Computed values

aqueous-phase [CoCl2(H2O)4]+, octahedral, spin multiplicity 1 by B3LYP-D4/C-PCM with 12 explicit outer waters -> mean bond length ⟨Co–Cl⟩ 2.277 Å, average Co–OH₂ bond length 1.933 Å, number of solute–H···OH₂ hydrogen bonds to the outer waters 8, hydrogen-bond number NHB (donor: outer waters, acceptor: solute) 1